Calculated properties

AK13 gives Sr2Li2MgO2Se2 in I4/mmm an electron effective mass of 0.61 m_e.